DFT results

ordered Ge0.625Sn0.375 (space group P3m1) (-2% biaxial strain in the (11-20) plane) was studied in GFN1-xTB (tight binding), where its volume equals 26.8 Å³ per atom. KLiTa2O6 (space group R32) (at 3 GPa) was studied in PBEsol, where its volume equals 11.7 Å³ per atom. ordered Si3.5Ge0.5C3 (space group Cm) was studied in GFN1-xTB (tight binding), where its volume equals 13.0 Å³ per atom. Within LDA, Ni3Pd (space group Fm-3m) (at 4 GPa) is found to have a density of states within about 0.2 eV of the Fermi level of 1.850 states/eV per atom, a spin polarisation near the Fermi level of -46.22 % and a largest spin moment on one atom of 0.542 μB. BaSrTi2O6 (space group Fm-3m) was studied in PBEsol, where its shear modulus (Hill average) equals 117.0 GPa, its Young's modulus (Hill average) equals 288.9 GPa, its elastic constant C11 equals 329.9 GPa, its elastic constant C12 equals 107.7 GPa and its elastic constant C44 equals 121.0 GPa. Within MACE-MPA-0 (machine-learned potential), Cd6SSe4Te (space group P3m1) is found to have a shear modulus (Hill average) of 13.44 GPa, a Young's modulus (Hill average) of 36.20 GPa, an elastic constant C11 of 57.55 GPa, an elastic constant C12 of 32.76 GPa, an elastic constant C13 of 26.08 GPa and an elastic constant C33 of 69.13 GPa. Au7Zn (space group P2/m) was studied in PBEsol, where its lattice constant a equals 4.922 Å, its lattice constant b equals 2.920 Å, its lattice constant c equals 9.460 Å, its density equals 17.99 g/cm³, its mean distance to the nearest neighbour equals 2.801 Å and its β of the conventional cell equals 101.3 °. ordered Hf0.5Zr0.5O2 (space group Cmmm) was studied in PBE, where its energy relative to the C2/m structure equals -40.19 meV/atom. Zn2Ge3Pb3O8 (space group P4mm) was studied in HSE06@PBE, where its calculated smallest direct gap equals 2.214 eV. Measurements on GaP (F-43m) find an electron mass of 0.25 m_e (n-type, cyclotron mass, B along [100], pulsed-field cyclotron resonance). 3C-GaP (+2% biaxial strain in the (110) plane) was studied in revPBE, where its mean electron effective mass equals 0.20 electron masses. As measured, unstrained ZnS (phase not stated) has an electronic permittivity of 5.2 (optical dielectric constant) and a refractive index of 2.35 (nominal, over 0.4-20 um). wurtzite ZnS (space group P63mc) (-3.6% biaxial strain in the (11-20) plane) was studied in PBE, where its lowest optical phonon at the zone centre (negative if imaginary) equals 59.46 cm⁻¹, its mean electronic relative permittivity equals 5.873 and its long-wavelength refractive index (mean over directions) equals 2.423. Within PBE+U, NaMnMo2O8 (space group C2/c) is found to have a net magnetic moment of 0.33 μB per atom.